First-principles data

We ran PBEsol on HSE06 geometries on a defect pair of a tantalum atom occupying a hafnium lattice site and a lutetium atom occupying a hafnium lattice site in monoclinic hafnium oxide in P2₁/c (charge -1, spin 1/2, about C1 symmetry, nucleus: Ta with 7 O at 2.00 to 2.24 Å, part of the defect and with the most spin) and found that its Voronoi atomic spin population ρ is 0.549 electrons.